Computed values

compound	case	method	remark	result
an extra In atom in amorphous Zr2Al2O7	mean over cells' lowest sites	HSE06 on r²SCAN geometries	not checked against measurements; a learned potential made the glass; charge or spin leaves the guest in some cells	(1+/0) charge transition level above the VBM 4.42 eV
amorphous Ga-Zn-O with Ga:Zn = 1:1	O atom (bonded to 1 Ga and 2 Zn; 3.21 Å from the defect) at interstitial H (charge -1; as a hydroxyl; nearest metals Zn at 2.6 Å, Ga at 2.6 Å, Zn at 2.7 Å, Zn at 2.8 Å and Ga at 2.9 Å)	r2SCAN	not checked against measurements; a learned potential made the glass; metals trap two of the electrons; without the cell's charged background, about 0.2 eV higher per unit of positive charge; with the core hole its sign may differ	initial-state oxygen 1s core-electron binding energy minus its mean value in the film without defects -0.41 eV; defect-induced initial-state shift in the O 1s binding energy of the same atom -0.08 eV